Computed values

BiGaF6 in R-3, on the lattice of BiInF6 by PBEsol (remark: doubtful: a control may not isolate what it is meant to, or may not be quite as described) → mean electronic relative permittivity 2.447
Cd2SnTe4Tl2 in #12 by PBEsol (remark: doubtful) → mean electronic relative permittivity 16.33, long-wavelength refractive index (mean over directions) 4.041
BrClCuLi4N in #44, -0.5% biaxial strain in the (010) plane by r2SCAN+D4 → mean electronic relative permittivity 4.109, long-wavelength refractive index (mean over directions) 2.027
BiOS2Sb in #46, on the lattice of YBiOS2 by PBEsol (remark: doubtful) → mean electronic relative permittivity 17.23, long-wavelength refractive index (mean over directions) 4.150
O8PbZr3 in #121 by r2SCAN → mean electronic relative permittivity 5.498, long-wavelength refractive index (mean over directions) 2.345, birefringence (extraordinary less ordinary index) -0.156
ordered Ba0.5Sr0.5SnN2 in #82 by PBEsol (remark: doubtful) → mean electronic relative permittivity 6.807, long-wavelength refractive index (mean over directions) 2.609
Cd2GaNaS4 in #121 by r2SCAN → mean electronic relative permittivity 4.829, long-wavelength refractive index (mean over directions) 2.197, birefringence (extraordinary less ordinary index) -0.012
IN3Na2 in #127 by PBEsol → mean electronic relative permittivity 3.297, long-wavelength refractive index (mean over directions) 1.816, birefringence (extraordinary less ordinary index) -0.212
CsKLi2Se4Zr in #3 by r2SCAN+D3(BJ)-ATM → mean electronic relative permittivity 3.779, long-wavelength refractive index (mean over directions) 1.944
Al3BGaP5 in #160, +2% biaxial strain in the (0001) plane, other dimensions held by PBEsol (remark: doubtful) → mean electronic relative permittivity 9.650, long-wavelength refractive index (mean over directions) 3.106
ordered YHf0.5Ti0.5NO2 in #5 by PBEsol → mean electronic relative permittivity 6.694, long-wavelength refractive index (mean over directions) 2.587
Li2TiF6 in P-31m by r2SCAN → mean electronic relative permittivity 2.461, long-wavelength refractive index (mean over directions) 1.569, birefringence (extraordinary less ordinary index) 0.014
Al3As7Ga4 in #160 by PBEsol (remark: doubtful) → mean electronic relative permittivity 11.87, mean lattice thermal conductivity at 300 K 28.36 W/(m K), lattice thermal conductivity across the c axis at 300 K 32.04 W/(m K), lattice thermal conductivity along the c axis at 300 K 20.98 W/(m K), mean lattice thermal conductivity at 300 K with a single isotope of each element 28.66 W/(m K), long-wavelength refractive index (mean over directions) 3.446
GeO7SiY2 in #11 by r2SCAN+D3(BJ)-ATM → mean electronic relative permittivity 3.245, long-wavelength refractive index (mean over directions) 1.801
ordered Al0.5In0.5N in #115 by PBEsol (remark: doubtful) → mean electronic relative permittivity 6.423, long-wavelength refractive index (mean over directions) 2.534
AsBa4Br2Rh in #10 by PBEsol (remark: doubtful) → mean electronic relative permittivity 7.375, long-wavelength refractive index (mean over directions) 2.716
O4Y2Zn in #227 by r2SCAN+D3(BJ) → mean electronic relative permittivity 3.882, long-wavelength refractive index (mean over directions) 1.970, birefringence (extraordinary less ordinary index) 0.000
ClCs2I3Sr in #71 by r2SCAN+D4 → mean electronic relative permittivity 2.761, long-wavelength refractive index (mean over directions) 1.662
Br6Fr2InTl in #225 by HLE16 → mean electronic relative permittivity 2.992, long-wavelength refractive index (mean over directions) 1.730, birefringence (extraordinary less ordinary index) 0.000
InGaSTe2 in Cc, -1.5% biaxial strain in the (001) plane, other dimensions held by PBEsol (remark: doubtful) → mean electronic relative permittivity 9.322, long-wavelength refractive index (mean over directions) 3.053
BaINSr in #164 by PBEsol (remark: doubtful) → mean electronic relative permittivity 6.040, long-wavelength refractive index (mean over directions) 2.458
Br2Cl2Cs2I2Sn in #69 by r2SCAN → mean electronic relative permittivity 3.300, long-wavelength refractive index (mean over directions) 1.817
Cl2I4Rb2Zr in #12 by r2SCAN → mean electronic relative permittivity 3.667, long-wavelength refractive index (mean over directions) 1.915
SnPtS3Se in C2/m by PBEsol (remark: doubtful) → mean electronic relative permittivity 9.536, mean lattice thermal conductivity at 300 K 12.15 W/(m K), mean lattice thermal conductivity at 300 K with a single isotope of each element 12.46 W/(m K), long-wavelength refractive index (mean over directions) 3.088